## thermal ALD of TiSi2 on Si/Ti-terminated C54-TiSi2(131) (axes a < b < c) from Ti(CH3)2Cp2, then Si2H6, doses: 10 Pa for 2 s then 100 Pa for 10 s, with 5 s purges
a mean-field microkinetic model on RPBE//rev-vdW-DF2 (worse than guessing on published processes) results
remark: this model missed its lab check; the model has no sink for the precursor's carbon, so any that stays limits growth; saturation is unsure, as dense layers rebuild the surface; no growth of TiSi2, with solid SiC favoured; that may be false, as this functional puts deposition too far uphill
net per-cycle Si growth at 100 °C: 0.00 atoms/nm²
net per-cycle Ti growth at 100 °C: 0.00 atoms/nm²
net per-cycle Si growth at 200 °C: 0.00 atoms/nm²
net per-cycle Ti growth at 200 °C: 0.00 atoms/nm²
net per-cycle Si growth at 400 °C: 0.00 atoms/nm²
net per-cycle Ti growth at 400 °C: 0.00 atoms/nm²